crystal, symmetry, system, method, result
tetragonal In1 Na1 Pb2, "P4/mmm, no. 123", -, DFT (r2SCAN), theoretical density 8.21 g/cc; formation energy ΔE_cp relative to the most competing phases 21 meV/atom; crystal binding energy relative to isolated atoms 2.43 eV per atom; DOS at E_F 0.40 per eV per atom
rhombohedral H2 N6 Zr7, "R-3m, no. 166", -, PBEsol with the coupling to phonons, γ 15.22 mJ/(mol K²)
CuBS2, I-42d, carriers: electrons, "PBEsol, with HSE06's band energies", "electron mobility μ_e along the most favorable axis, from full electron–phonon matrix elements 860 cm2/V·s; in-plane (basal) mobility of electrons in a uniaxial crystal 860 cm2/V·s; μ_e ∥ c in a uniaxial crystal 590 cm2/V·s; n-type weighted mobility μ_n(m_d*/m_0)^(3/2) 200 cm2/V·s; electron transport relaxation time τ_e 180 fs; abs(S) at n_e = 10¹⁸ cm⁻³ (same model) 340 μV K⁻¹"
tetragonal Al1 Mn1 Si1, "I4mm, no. 107", "temperature: 300, grain: 20, mass of: Mn, mass: 186.2", "Boltzmann equation in r2SCAN+rVV10, with Mn's mass set to 186.2", "orientationally averaged lattice thermal conductivity κ_lat with boundary scattering in 20 nm grains and the mass of one element changed (r²SCAN-BTE, T = 300 K) 7.40 W/(m K)"
rhombohedral Bi1 Cu3 La3 Sb3, "R3c, no. 161", "temperature: 900, carriers: holes, doping: 19", DFT (r2SCAN), "AMSET peak σS² along the most favorable axis divided by σS² along the least favorable axis at equal p-type doping and 900 K 1.4; ZT_max (p-type, T = 900 K, κ_ph assumed) 1.42; valence-band deformation potential 1.4 eV; high-frequency dielectric constant used as input to AMSET 22.7; low-frequency dielectric constant used as input to AMSET 28.5"
monoclinic ordered Hg0.25Cd0.5Zn0.25Sb (001), "P21, no. 4", -, DFT (r2SCAN), E_surf 0.33 J/m2
orthorhombic Be1 Se3 Zn2, "Imm2, no. 44", temperature: 300, r2SCAN+rVV10, lattice thermal conductivity along [001] at 300 K obtained by solving the BTE with r2SCAN force constants 16.77 W/(m K)
monoclinic Al4 As1 Sb3 Te4 Zn4, "Pm, no. 6", -, r2SCAN+rVV10, volume per atom 27.8 Å³/atom